We ran LAK on r²SCAN geometries on a Zn atom (bonded to 5 O at 1.99 to 2.38 Å) in indium zinc oxide (amorphous, 1 In per 1 Zn) (melt-quench model no. 3, without defects) (remark: such values missed their lab check; a learned potential made the glass) and found that its quadrupole coupling C_Q of ⁶⁷Zn is -13.5 MHz.

When the reaction SiMe3(NMe2) → SiMe3* + NMe2* (SiMe3(NMe2) = (dimethylamino)trimethylsilane) on aminated monoclinic HfO2(001), with 3.8 bridging NH2 and 3.8 bridging OH per nm² (1.06 nm² cell) is calculated with optB88-vdW//r²SCAN+rVV10 (remark: r2SCAN+rVV10 missed its lab check on barriers; the slab has a lower form), the activation barrier (from the adsorbed state) is 1.10 eV and the transition-state energy (relative to the separated reactants) is 0.28 eV.

We ran r²SCAN-D4//ωB97X-D3(BJ) on gaseous Si(OMe) (name: methoxosilicon) (remark: not checked against measurements) and found that its vertical ionization energy is 6.90 eV, its adiabatic ionization energy is 6.37 eV, its vertical electron affinity is 0.49 eV, its adiabatic electron affinity is 0.64 eV and its anion vertical detachment energy is 0.79 eV.

When the isolated neutral In–Xe diatomic system (lowest state identified, spin-unrestricted SCF) is calculated with scalar-relativistic LDA (remark: unlike r2SCAN's), the net number of unpaired spins (0.7 Å apart) is 1.

We ran LAK + a wind-force scattering model on the impurity-diffusion jump of one platinum atom into a neighboring ruthenium vacancy in Ru (#194) (d = 2.7 Å, Δ(x, y, z) = (1, 1, 0) in fractional coordinates) (remark: the same calculation in r2SCAN missed its lab check; its sign is often wrong in transition metals) and found that its electron-wind coefficient K, the wind's effective charge times the resistivity (negative if pushed along the electron flow) (current along the jump) is -31 μΩ cm.

We ran a collision-limit estimate on CCSD(T)//PBE0-D3(BJ) on the gas-phase reaction YCp2Ph → YCp2 + Ph (remark: not checked against measurements; the program warned about an electronic state) and found that its log10 of an upper bound on the high-pressure rate constant in s⁻¹ (200 °C) is -19.5, its log10 of an upper bound on the high-pressure rate constant in s⁻¹ (300 °C) is -12.7 and its log10 of an upper bound on the high-pressure rate constant in s⁻¹ (400 °C) is -7.9.

When a shorted metal-ferroelectric-metal structure of Pca2_1 HfO₂(001) with Rh(111) as top and bottom electrodes (film: 8 cation layers, single domain, electrodes: FCC Rh strained to film, interfaces: abrupt, polarization reference: cubic fluorite) is calculated with TASK on r²SCAN+rVV10 geometries (remark: the same calculation in r2SCAN+rVV10 missed its lab check; the electrode is strained by up to 5.8%; includes any change in the interface's bonding), the change in the electron barrier on polarization switching (pointing away from the electrode minus toward it) is -0.47 eV.

We ran scalar-relativistic r²SCAN on an isolated pair of neutral Li and Ge atoms (lowest electronic state found, spin-unrestricted) and found that its net number of unpaired spins (0.07 Å apart) is 1, its net number of unpaired spins (0.1 Å apart) is 1, its net number of unpaired spins (0.125 Å apart) is 1, its net number of unpaired spins (0.15 Å apart) is 1, its net number of unpaired spins (0.2 Å apart) is 1 and its net number of unpaired spins (0.25 Å apart) is 1.

When H₂* → 2 H* on I-precovered Ir(111) (6.8 I/nm²) (lateral cell area: 1.03 nm²) is calculated with harmonic transition-state theory on RPBE//rev-vdW-DF2 (remark: getting through the layer probably has a higher barrier; no saddle was found on the path), the log10 of the backward rate constant in s⁻¹ (300 °C, per site at unit coverages) is 12.3 and the log10 of the reaction probability per collision from the gas (300 °C, if the layer doesn't block it) is -5.6.

When wurtzite Al0.67Sc0.33N with Y on 8.33% of the cation sites ((0001) film at -3% biaxial strain, one quasi-random Al28Sc16Y4N48 cell) is calculated with HSE06 on r²SCAN+rVV10 geometries (remark: this method missed its lab check), the theoretical band gap (counting any defect levels) is 4.4 eV.

We ran DFT (r2SCAN) on interstitial Mg diffusion in c-In₂O₃ (path: the lowest for long-range travel, charge +2) (remark: not checked against measurements) and found that its lowest principal value of the saddle's elastic dipole less the ground state's orientation average (positive if it expands the crystal) is -1.2 eV, its middle principal value of the saddle's elastic dipole less the ground state's orientation average (positive if it expands the crystal) is 9.4 eV and its highest principal value of the saddle's elastic dipole less the ground state's orientation average (positive if it expands the crystal) is 12.3 eV.

When substitutional Rh on the Zr site in tetragonal ZrO₂ is calculated with r²SCAN with HSE06 band edges (remark: less sure for a partly filled d or f shell; the host's gap may be too narrow), the transition level above valence band (+6/+4) is 1.04 eV, the transition level below conduction band (+6/+4) is 4.67 eV, the transition level above valence band (+4/+3) is 1.13 eV, the transition level below conduction band (+4/+3) is 4.58 eV, the transition level above valence band (+1/0) is 1.71 eV and the transition level below conduction band (+1/0) is 4.00 eV.

We ran transition-state theory on rev-vdW-DF2//r²SCAN+rVV10 on Hf(NO3)4 adsorbed on a full inhibitor layer of bis(dimethylamino)dimethylsilane (bound by SiMe2(NMe2)2 + H* → SiC4H12N* + C2H7N; 2.1 per nm²), less one molecule per cell, on OH-terminated amorphous SiO₂ (4.1 OH nm⁻²) (slab cell with a surface area of 1.45 nm²) (remark: not checked against measurements; one patch of a glass that a learned potential made; the reference layer relaxed to a lower form; the slab has a lower form; with estimated vibrations) and found that its Arrhenius activation energy of molecular desorption (250 °C) is 0.53 eV, its log10 of the rate constant of molecular desorption in s⁻¹ (150 °C) is 11.3 and its log10 of the rate constant of molecular desorption in s⁻¹ (250 °C) is 12.5.

We ran ωB97M-V//ωB97X-D3(BJ) on formation of the SiH₃O⁻ fragment ion from gas-phase BCl₂(OSiH₃)⁻ by neutral loss of BCl₂ (remark: not checked against measurements; the ion is at best metastable) and found that its dissociation energy at 0 K is 3.20 eV.

When the Al(CH₃)F₂ adsorbate on Rh(211) is calculated with detailed balance with unit sticking on RPBE//rev-vdW-DF2 (remark: the same calculation in rev-vdW-DF2 missed its lab check on binding energies; some starts fell apart, so it may be short-lived), the log10 of the desorption rate constant in s⁻¹ (200 °C) is 6.5, the log10 of the desorption rate constant in s⁻¹ (300 °C) is 8.3 and the log10 of the desorption rate constant in s⁻¹ (400 °C) is 9.5.

We ran r²SCAN+rVV10 on wurtzite GaN with Be on 8.33% of the cation sites and Zr on 8.33% of the cation sites (stress-free, one quasi-random Ga40Be4Zr4N48 cell) (remark: not checked against measurements) and found that its static permittivity perpendicular to c (at fixed strain) is 10.47 and its static permittivity along c (at fixed strain) is 12.49.

We ran rev-vdW-DF2 on the surface reaction SiH₂Cl₂_ad → SiH₂Cl_ad + Cl_ad on Si-terminated NbSi₂(101̄2) in the presence of 5.2 coadsorbed I per nm² (lateral cell area: 1.53 nm²) (remark: this method missed its lab check on clean surfaces' barriers; the surface itself rearranges; it binds differently on the clean surface) and found that its energy of the transition state less that on the clean surface, both relative to the gas is 1.34 eV.

When H₂ on Mo/N-terminated β-Mo₂N(001) is calculated with rev-vdW-DF2 (remark: this method missed its lab check), the adsorption energy (negative if bound) is -0.58 eV.

When the Pt interstitial in 3C-SiC is calculated with DD-RSH-CAM (remark: a lower state may be missing; this method missed its lab check on levels), the emission width at 300 K (hole capture at charge 0) is 0.38 eV.

When the gas-phase reaction Hf(CH3O)(MeCp)2(CH3) + cyclo[NHSiH2NHSiH2] → Hf(cyclo[NSiH2NHSiH2])(CH3O)(MeCp)2 + CH4 (second reactant: a molecular model of a silazane ring of two Si; surface modeled: silicon nitride) is calculated with r²SCAN-D4//ωB97X-D3(BJ) (remark: not checked against measurements; a structure keeps a stray imaginary mode), the activation enthalpy at 298 K (from separated reactants, singlet path) is 51.8 kJ/mol.

When tetragonal Mo5Si3 (I4/mcm) is calculated with RPBE + Boltzmann transport (remark: the same calculation in r2SCAN missed its lab check; the mean free path is too short for Boltzmann transport to be reliable), the phonon-limited resistivity at 373 K (along a) is 58.4 μΩ cm, the phonon-limited resistivity at 373 K (along c) is 69.8 μΩ cm and the phonon-limited resistivity at 373 K (averaged over directions) is 61.8 μΩ cm.

When the dissociation of adsorbed MoCl into adsorbed Mo and Cl on Mo(110) is calculated with rev-vdW-DF2, the Mo-Cl distance in the transition state (breaking bond) is 2.72 Å, the magnitude of the transition state's imaginary frequency (rigid slab) is 74 cm-1, the net Bader charge on the adsorbate in the transition state is -0.51 e and the zero-point correction to the forward barrier is -0.01 eV.

We ran rev-vdW-DF2 on CHCC* dissociation to CH* and C2* on the silicon-terminated (021) surface of C49-phase TiSi₂ (a < c < b setting) (remark: this method missed its lab check) and found that its activation barrier from the adsorbed reactant is 1.49 eV.

When three-coordinated Si defect (2 × Si, 1 × O neighbors) near the interface of Si(001) with Al₂O₃ (0.6 Å into the Si from interface 1, the upper (001) face of Si against Al2O3, total charge 0, reaction: Si• + HF → Si-F + H) is calculated with DFT (r2SCAN) (remark: one path at one site in one model; a route with other bond changes is lower; the released atom ends up bonded, not free; not checked against measurements), the forward barrier is 1.54 eV and the reverse barrier is 1.79 eV.

When the etch step *TiCl + *Cl → TiCl2(g) (the Ti is an adatom, and takes Cl from the terrace) on Ti(0001) at a terrace loading of 5.1 Cl/nm² (A = 1.19 nm² per surface cell) is calculated with r²SCAN+rVV10 (remark: not checked against measurements; r2SCAN+rVV10's magnetism here may be an artefact; the saddle may be that of another motion), the activation barrier is 0.23 eV and the reverse barrier (from the adsorbed products) is 0.34 eV.

When interstitial H diffusion in NbAl₃ (#139) (in the (001) plane, along the overall fastest direction, excluding tunneling, 1 bar H₂ atmosphere, hypothetical dilute solution without compound formation) is calculated with RPBE + harmonic transition-state theory on rescaled r²SCAN geometries and vibrations (remark: not checked against measurements), the log10 of the permeability in atoms/(m s) (100 °C) is 3.6, the log10 of the permeability in atoms/(m s) (400 °C) is 10.6 and the log10 of the permeability in atoms/(m s) (800 °C) is 13.9.

We ran scalar-relativistic ωB97M-V on the isolated neutral Be–Ar diatomic system (lowest electronic state found, relative to the separated-atom limit) (remark: not checked against measurements) and found that its interaction energy (0.3 Å apart) is 809.3 eV, its interaction energy (0.35 Å apart) is 568.3 eV, its interaction energy (0.4 Å apart) is 409.5 eV, its interaction energy (0.45 Å apart) is 303.3 eV, its interaction energy (0.5 Å apart) is 231.2 eV and its interaction energy (0.6 Å apart) is 145.8 eV.

When a complex of substitutional Se and substitutional Se in Si-I (μ_tot(q = +1) = 1 μB, μ_tot(q = 0) = 0 μB) is calculated with HISS (remark: depends on the cell's size; such barriers missed their lab check, and real ones can be far lower), the Marcus capture barrier (electron capture at charge +1) is 0.23 eV.

We ran HSEsol on a complex of the H interstitial and substitutional Mg on the Ga site in monoclinic Ga₂O₃ (lowest-energy configuration for each charge state) (remark: not checked against measurements) and found that its transition level above valence band (+1/0) is 0.41 eV, its pressure coefficient of the transition level's height above the valence band (+1/0) is -7 meV/GPa and its pressure coefficient of the transition level's depth below the conduction band (+1/0) is 52 meV/GPa.

When the gas-phase ion-pair formation e⁻ + MoO2Cl(OiPr) → MoO2Cl⁻ + OiPr⁺ (rearranged) + e⁻ is calculated with PBE0-D3(BJ)//ωB97X-D3(BJ) (remark: not checked against measurements; a ground state's spin is unsure), the thermochemical threshold energy at 0 K is 7.39 eV.

We ran a collision-limit estimate on ωB97M-V//PBE0-D3(BJ) on the gas-phase reaction GaMe2(NH2) → GaMe(NH2) + Me (remark: not checked against measurements) and found that its log10 of an upper bound on the high-pressure rate constant in s⁻¹ (200 °C) is -17.1, its log10 of an upper bound on the high-pressure rate constant in s⁻¹ (300 °C) is -10.9 and its log10 of an upper bound on the high-pressure rate constant in s⁻¹ (400 °C) is -6.6.

We ran DFT (r2SCAN) on wurtzite Al₀.₆₇Sc₀.₃₃N alloyed with B at 16.7% of the cation sites (film orientation (0001), +3% biaxial strain, single quasi-random Al₂₄Sc₁₆B₈N₄₈ supercell, mono-domain) (remark: the same calculation in r2SCAN+rVV10 missed its lab check) and found that its piezoelectric constant d33,f of a clamped film (along its normal) is 19.08 pm/V.